{"formula": "SnRuSbO6", "sg": "P42nm", "case": "119Sn Mössbauer spectrum", "xc": "DFT-r2SCAN", "Sn isomer shift δ (vs. CaSnO3 or SnO2) [mm/s]": 0.20, "quadrupolar splitting for Sn [mm/s]": -0.51, "main component Vzz of the EFG tensor at Sn [×10²¹ V/m²]": 5.89, "quadrupole asymmetry parameter for tin": 0.45}
{"formula": "monoclinic C14H8F6N2", "sg": "P21/c", "xc": "r2SCAN+rVV10 shifted to the HSE06 gap", "photon energy at which the direct absorption coefficient reaches 1 μm⁻¹ [eV]": 3.11, "calculated onset–gap separation (E_onset − E_gap) [eV]": 0.04, "photon energy at which the direct absorption coefficient reaches 10 μm⁻¹ [eV]": 3.42, "α at 589 nm (direct transitions only) [per μm]": 0.00, "ideal PCE at 0.5 μm absorber thickness (direct transitions only) [%]": 2.5}
{"formula": "monoclinic CdAl4O7", "sg": "C2/c", "xc": "DFT-r2SCAN", "c-axis hole effective mass [mₑ]": 0.74}
{"formula": "triclinic FrAmW2O8", "sg": "P-1", "xc": "r2SCAN+U", "minimum tungsten–oxygen bond distance d_min [Å]": 1.78, "minimum americium–oxygen bond distance d_min [Å]": 2.35, "minimum francium–oxygen bond distance d_min [Å]": 3.00}
{"formula": "monoclinic BaAg2SiTe2Se2", "sg": "C2", "xc": "r2SCAN+rVV10", "energy separation between the two highest valence bands [eV]": 1.21}
{"formula": "AgAuO2", "sg": "P21/c", "xc": "r2SCAN shifted to the HSE06 gap", "calculated onset–gap separation (E_onset − E_gap) [eV]": 0.28, "photon energy at which the direct absorption coefficient reaches 10 μm⁻¹ [eV]": 2.57, "α at 589 nm (direct transitions only) [per μm]": 1.5, "ideal PCE at 0.5 μm absorber thickness (direct transitions only) [%]": 17.2}
{"formula": "triclinic Fe2(NH3)10OCl4·8NH3", "sg": "P-1", "xc": "r2SCAN+U+rVV10", "main component Vzz of the EFG tensor at Fe [×10²¹ V/m²]": -7.87, "quadrupole asymmetry parameter for iron": 0.27, "main component Vzz of the EFG tensor at O [×10²¹ V/m²]": 3.36, "quadrupole asymmetry parameter for oxygen": 0.26, "unsigned quadrupole coupling constant (QCC) of O [MHz]": 2.08, "highest-frequency O NQR line [MHz]": 0.617}
{"formula": "tetragonal BaMg2AuIn", "sg": "I4mm", "xc": "DFT-r2SCAN", "color coordinate L*": 83, "a*": 1, "CIE b*": -2, "C*": 2}